DFT results

Crystal	Symmetry	Theory	Atomic volume [Å³ per atom]
orthorhombic LiSb₃O₄Cl₂	Amm2, orthorhombic	r2SCAN+D4	16